crystal; symmetry; case; method; remark; result
hexagonal cobalt molybdenum arsenide (CoMoAs2); No. 194; -; PBEsol; -; "elastic constant C33 353.8 GPa; elastic constant C44 150.6 GPa; Voigt-Reuss-Hill Poisson ratio ν_VRH 0.276; polycrystalline longitudinal sound velocity 6.169 km/s; polycrystalline transverse sound velocity 3.434 km/s; elastic Debye temperature θD 466.6 K"
rhombohedral Pt6Zn8Al intermetallic; No. 148; -; HSE06; -; calculated bandgap 0.0 eV
tetragonal SrMgIn3 intermetallic; No. 119; (100) slab, 9.3-Å-thick slab; optB86b-vdW; doubtful: it includes the strain energy of another functional's geometry; surface formation energy 0.8 J m-2
tetragonal ordered Sn0.125Ge0.75Si0.125; No. 82; -; PBEsol; -; median energy of optical transitions 2.495 eV